With ωB97M-V/SMD//B3LYP-D4 with no outer waters, we obtain for the aqueous-phase equilibrium with reactants [Cu(H2O)4]⁺ + C10H8N2 and products [Cu(C10H8N2)(H2O)2]⁺ + 2 H2O (ligand, in any protonation state: 2,2′-bipyridine) (remark: this method missed its lab check; the method's mean absolute error on like measurements is 9.3 log units) a log10 of the binding constant at 25 °C of 10.1 and a standard Gibbs energy of reaction at 25 °C of -57.6 kJ/mol.

Calculations on adsorbed SiH3N(CH3)2 on the silicon-terminated (10-12) surface of TaSi2 already bearing 3.9 N(CH3)2 per square nanometer (A = 1.53 nm²) with rev-vdW-DF2 (remark: an adsorbed state may be short-lived; it may split as it lands) yield a C-N bond length within the adsorbate of 1.45 Å, a N-Si bond length within the adsorbate of 1.72 Å and a longest Si-H bond length within the adsorbate of 1.50 Å.

Calculations on polar orthorhombic Hf0.5Zr0.5O2 (space group Pca2_1) with 6.25% of the cations replaced by Sr and 12.5% by Nb (cell relaxed to zero stress, single Hf13Zr13Nb4Sr2O64 SQS, all units switched together through Pbcm, oxygen penetrating the cation planes) with DFT (LDA) (remark: the same calculation in r2SCAN+rVV10 missed its lab check; real films switch at far lower fields) yield an intrinsic coercive field from the path's steepest slope (forward) of 14.5 MV/cm and an intrinsic coercive field from the path's steepest slope (backward) of 16.5 MV/cm.

With ωB97M-V//ωB97X-D3(BJ), we obtain for the reaction Co(OAc)3(g) + e⁻ → Co(OAc)2(g) + OAc⁻(g) (remark: not checked against measurements) a thermochemical threshold energy at 0 K of -1.01 eV.

With DFT-HSE06, we obtain for a Ge dangling bond (backed by two Si and one Ge) with N in place of the Ge near the interface of SiO2 on relaxed Si0.5Ge0.5(001) (Si0.5Ge0.5 side of interface 2, d = 0.5 Å) (remark: one site in one model; this method missed its lab check) an isotropic Ge-73 hyperfine coupling of the atom with the most spin (charge state -1) of -209.7 MHz.

Calculations on Ga-site W with added H close to the a-SiO2/a-InGaZnO4 interface (0.3 angstroms inside the InGaZnO4 (amorphous) from interface 1) with DFT-HSE06 (remark: one site in one model; the passivant doesn't stay bonded at the defect; its depth differs with its charge) yield a net spin moment (charge state +3) of 1 μB and a largest Hirshfeld spin of one atom, on W (charge state +3) of 0.76 μB.

Calculations on gaseous SnMe2(NH2) (name: amidodimethyltin) with binary-encounter-Bethe (BEB) theory on G0W0 levels//ωB97X-D3(BJ) (remark: not checked against measurements) yield a total electron-impact ionization cross section at 8 eV of 0.114 Å², a total electron-impact ionization cross section at 10 eV of 0.508 Å², a total electron-impact ionization cross section at 12 eV of 1.37 Å², a total electron-impact ionization cross section at 15 eV of 3.00 Å², a total electron-impact ionization cross section at 20 eV of 6.36 Å² and a total electron-impact ionization cross section at 30 eV of 10.7 Å².

Calculations on N on O's site near the interface of Al2O3 on Al0.25Ga0.75N(0001) (2.9 Å into the amorphous Al2O3 from interface 2, the N face, (000-1), of Al0.25Ga0.75N against Al2O3, at a site bonded to 3 Al) with DFT-r2SCAN (remark: one site in one model; one charge is only metastable; includes a wider rearrangement of the stack; not converged with the cell's size; its depth differs with its charge; the same calculation in HSE06 missed its lab check) yield a transition level above valence band of Al0.25Ga0.75N (+3/+2) of -0.12 eV.

With LC-ωPBE-D3(BJ)/SMD//B3LYP-D4, we obtain for aqueous OH⁻ attack on the Si-H bond of the silicon native oxide model cluster Si(OSiH3)2(SiH3)-H in the presence of N(CH3)4⁺ (3 additional explicit water molecules, 1 M preassociated etchant, associative pathway) (remark: this method missed its lab check) a Gibbs energy barrier at 25 °C (largest rise from the reactants or any minimum reached first) of 34.2 kJ/mol and a log10 of the Eyring rate per bond in s⁻¹ (25 °C, 1 mol/L of preassociated etchant) of 6.8.

Calculations on Cd-doped AlAs (F-43m, 6.25% of Al sites substituted, 1.4×10²¹ cm⁻³) (periodic neutral impurities, r2SCAN lattice of the undoped host, spin-orbit coupling neglected) with DFT-r2SCAN (remark: the same calculation in HSE06 missed its lab check) yield a computed change in the band gap (undoped host with as many holes in jellium) of 0.049 eV, an optical effective mass (undoped host with as many holes in jellium) of 0.583 m_e and a unscreened plasma energy (undoped host with as many holes in jellium) of 1.80 eV.

Calculations on gaseous AlMe(NMe2) (name: (dimethylamido)(methyl)aluminium) with binary-encounter-Bethe (BEB) theory on G0W0 levels//ωB97X-D3(BJ) (remark: not checked against measurements) yield a total electron-impact ionization cross section at 50 eV of 15.1 Å², a total electron-impact ionization cross section at 70 eV of 15.6 Å², a total electron-impact ionization cross section at 100 eV of 14.8 Å², a total electron-impact ionization cross section at 200 eV of 11.4 Å², a total electron-impact ionization cross section at 500 eV of 6.53 Å² and a total electron-impact ionization cross section at 1000 eV of 3.92 Å².

Calculations on lithium and silicon co-doped zinc blende GaN, 12.5 at.% Li and 25 at.% Si on the cation sublattice (zero stress, one Ga30Si12Li6N48 special quasirandom structure (SQS)) with r2SCAN+rVV10 (remark: not checked against measurements) yield a lattice constant a of 4.401 Å.

Calculations on the reaction O-H* + Ti(C5Me5)(OMe)3 → O-Ti(OMe)3* + C5Me5H (first ligand exchange) on hydroxylated anatase TiO2(001) with 4.7 terminal OH/nm² (surface supercell of 1.28 nm²) with r2SCAN+rVV10 (remark: this method missed its lab check on barriers; a barrierless path may exist; a lower path may exist) yield an activation barrier (from the adsorbed state) of 1.39 eV, a transition-state energy (relative to the separated reactants) of 0.00 eV, a reverse barrier (from the adsorbed products) of 0.63 eV and an overall barrier (largest rise from any state to a later one, desorption included) of 1.39 eV.

With r2SCAN ΔSCF on r2SCAN+rVV10 geometries, we obtain for a Cl atom (in Cl3Ta; bonded to Ta; accepting an H bond from O; Cl-Ta 2.33 Å; one of 2 alike) of the adsorbed product of the step O-H* + O-TaCl4* → (O)2TaCl3* + HCl (earlier: TaCl5 binds at O-H and loses Cl as HCl) on amorphous SiO2 with 4.1 OH per nm² (coverage 0.69 per nm²) (remark: not checked against measurements; one small patch, and a learned potential made the glass; the surface is metastable, as it has a lower form; the product may have lower forms) a core-level Cl 2p3/2 binding-energy shift (relative to Cl bonded to Ta in gaseous TaCl5, a mean over 5 such atoms) of -0.47 eV, an initial-state part of the Cl 2p3/2 shift (relative to Cl bonded to Ta in gaseous TaCl5, a mean over 5 such atoms) of -0.02 eV and a final-state (screening) part of the Cl 2p3/2 shift (relative to Cl bonded to Ta in gaseous TaCl5, a mean over 5 such atoms) of -0.45 eV.

With rev-vdW-DF2, we obtain for an ordered monolayer of the sulfonic acid C12H26O3S (R-SO3H → RSO3* + ½ H2, R = dodecyl) on bare Ag(111) surface (remark: this kind of calculation missed its lab check) a packing density with the lowest energy per molecule (out of 3.47, 3.97 and 4.63) of 4.63 molecules/nm².

With DFT-r2SCAN, we obtain for an O atom (bonded to 3 Ga; 3.05 Å from the defect) at an O vacancy with one H 2.2 Å away (charge -1; as H on metal; the missing O was bonded to 3 Ga; the metals nearest to the vacant site are Ga at 1.6 Å, Ga at 1.6 Å, Ga at 2.5 Å, Ga at 3.2 Å and Ga at 3.3 Å) in amorphous 1:3:2 indium-gallium-zinc oxide (remark: not checked against measurements; a learned potential made the glass; metals trap two of the electrons, and in HSE06 such forms are almost never as stable as charge +1; without the cell's charged background, about 0.2 eV higher per unit of positive charge; with the core hole its sign may differ) an initial-state O 1s binding-energy shift (relative to its element's mean in the defect-free film) of 0.39 eV and an initial-state O 1s binding-energy shift (relative to the same atom without the defect) of -0.34 eV.

With ωB97M-V/C-PCM//B3LYP-D4, we obtain for Si-O bond breaking by aqueous HF/H3PO4 etchant in the Si(CH3)(OH)2-OSi(OH)3 cluster model of low-k carbon-doped oxide (3 additional explicit water molecules, 1 M preassociated etchant, associative pathway) (remark: this method missed its lab check; the change with temperature is unreliable) a log10 of the Eyring rate per bond in s⁻¹ (80 °C, 1 mol/L of preassociated etchant) of 0.1 and a log10 of the Eyring rate per bond in s⁻¹ (160 °C, 1 mol/L of preassociated etchant) of 0.0.

Calculations on a Ga atom (bonded to 4 O; 3.17 Å from the defect) at interstitial H (charge -1; as H on metal; nearest metals Zn at 1.6 Å, Ga at 1.8 Å, Ga at 2.6 Å, Ga at 3.2 Å and In at 3.2 Å) in amorphous In-Ga-Zn oxide (In:Ga:Zn = 1:2:1) with LAK on r2SCAN geometries (remark: such values missed their lab check; a learned potential made the glass; usually not the lowest form at this charge; includes a lasting rearrangement of the glass; the sign means little, as η is near 1) yield a quadrupole coupling C_Q of ⁷¹Ga of 15.6 MHz.

Calculations on the hydrolysis of the Si–O bond of SiH3-OH in aqueous solution (associative route in pure H₂O, 3 explicit waters in addition to the reactants) with ωB97M-V/SMD//B3LYP-D4 (remark: this method missed its lab check) yield an electronic energy of the reactant complex relative to the separated reactants of -21.2 kJ/mol, an electronic energy of the first transition state relative to the separated reactants (Si-O forms and 2 H transfers) of 50.2 kJ/mol, an electronic energy of the intermediate relative to the separated reactants (adduct) of 48.7 kJ/mol, an electronic energy of the second transition state relative to the separated reactants (Si-O breaks and 2 H transfers) of 49.2 kJ/mol and an electronic energy of the product complex relative to the separated reactants of -21.2 kJ/mol.

With LAK on r2SCAN geometries, we obtain for an H on metal at an O vacancy holding two H (charge 0) in amorphous oxide of In and Zn in the atomic ratio 1:1 (remark: such values missed their lab check, which had only other elements; a learned potential made the glass; some sites aren't minima in HSE06; some sites include a lasting rearrangement of the glass) a size of the quadrupole coupling C_Q of ²H (mean over the 3 sites where it's bonded to 1 In and 1 Zn) of 0.068 MHz.

Calculations on the encounter complex for gas-phase conversion of TiH2Cl2 and AlH3 into TiH3Cl and AlH2Cl by ligand exchange (singlet state) with r2SCAN-D4//ωB97X-D3(BJ) (remark: not checked against measurements) yield an enthalpy at 298 K relative to the separated reactants of -168.3 kJ/mol.

Calculations on Fe_La in hexagonal La2O3 in No. 164 (charge +2, spin 7/2, about Cs symmetry, nucleus: O with 1 Fe at 1.91 Å and 3 La at 2.36 to 2.43 Å, 1.91 Å from the atom with the most spin) with DFT-HSE06 yield a principal ¹⁷O hyperfine value (smallest in size) of -6.58 MHz, a principal ¹⁷O hyperfine value (middle in size) of -6.95 MHz, a principal ¹⁷O hyperfine value (largest in size) of -12.5 MHz and a core-polarization part of the isotropic ¹⁷O hyperfine coupling of 3.78 MHz.

With HSE06 ΔSCF on r2SCAN geometries, we obtain for an In atom (with a share of the trapped electrons; neighbours O at 2.11, 2.18 and 2.20 Å; nearest metal Zn at 2.90 Å; 1.57 Å from the defect) at an O vacancy (charge 0; the missing O was bonded to 2 In and 2 Zn; nearest metals In at 1.6 Å, Zn at 1.9 Å, In at 2.2 Å, Zn at 2.7 Å and In at 3.8 Å) in amorphous oxide of In and Zn in the atomic ratio 5:1 (remark: not checked against measurements; a learned potential made the glass; it may ionize in a larger cell) a core-level In 3d binding-energy shift (relative to its element's mean in the defect-free film) of -0.21 eV.

With r2SCAN ΔSCF on r2SCAN+rVV10 geometries, we obtain for a surface Zr atom (bonded to 6 O, and to O of the adsorbate; 1.6 Å below the adsorbate-free surface's top heavy atom; one of 2 alike) beside intact adsorbed Si(OEt)4 on hydroxylated m-ZrO2(-111) slab with 4.5 bridge-bonded OH per nm² of surface (surface coverage 0.75 nm⁻²) (remark: its lab check passed, but had no case like this; a bond of the surface opens; less sure for a transition metal in a compound) a core-level Zr 3d5/2 binding-energy shift (relative to the substrate's own line) of 0.11 eV, an initial-state part of the Zr 3d5/2 shift (relative to the substrate's own line) of 0.03 eV and a final-state (screening) part of the Zr 3d5/2 shift (relative to the substrate's own line) of 0.08 eV.